Calculated properties

[r²SCAN+rVV10] clean AlN(0001)-2×2 with Al adatoms, reaction H2(g) → H* + H* (dissociative adsorption; H goes to the Al rest atom and H to the Al adatom) at an adatom and the nearest rest atom (bare Al and bare Al), 1.00 nm² cell (remark: this method missed its lab check on barriers): activation energy from the adsorbed state = 0.07 eV, TS energy relative to isolated reactants = -0.24 eV, E_a,rev = 1.25 eV
[HSE06-D3(BJ)//r²SCAN+rVV10] hydroxylated monoclinic HfO2(-111), with 2.3 terminal OH and 2.3 bridging OH per nm², reaction O-SiMe2(NMe2)* + H2O → O-SiMe2(OH)* + HNMe2 (co-reactant's ligand exchange; following O-H* + SiMe2(NMe2)2 → O-SiMe2(NMe2)* + HNMe2; the grafted Si is bonded to one O of the surface), 1.31 nm² cell (remark: r2SCAN+rVV10 missed its lab check on barriers; a higher saddle may lie on the way; the barrier may be largely the molecule's release from another site): activation energy from the adsorbed state = 2.46 eV, E_TS relative to separated reactants = 1.24 eV, E_b,rev referenced to the adsorbed products = 2.35 eV
[rev-vdW-DF2//r²SCAN+rVV10] α-quartz SiO2(0001) with 9.7 geminal silanols per nm², etch step (*O)2SiF2 + HF(g) → (*O)SiF3 + *OH (HF breaking the Si-O back bond), 1.44 nm² cell (remark: r2SCAN+rVV10 missed its lab check on barriers; a higher saddle may lie on the way): activation energy from the adsorbed state = 1.45 eV, transition state energy with respect to the separated reactants = 0.84 eV, reverse reaction barrier = 0.88 eV
[RPBE//r²SCAN+rVV10] otherwise clean Si(001)-2×1 with an in-plane strain of +1.5%, reaction BH2* → BH* + H* (decomposition of an adsorbed fragment; the group's H moves to a surface Si atom that is three or more bonds from its site, and its B atom bonds to a surface Si atom that is two bonds from its site) at the two atoms of one dimer (Si-BH2 and Si-H), 2.44 nm² surface cell (remark: r2SCAN+rVV10 missed its lab check on barriers; a bare dimer is flat rather than buckled in some state; a spin crossing wasn't calculated; on this stretched face a flat dimer may be lower; other bonds change too; the surface rearranged as it relaxed): forward activation energy = 1.94 eV, E_a,rev = 2.36 eV